Calculated properties

crystal  symmetry  functional  calculated minimum direct energy gap [eV]
Na2KCsTe2  P4mm  HSE06  2.715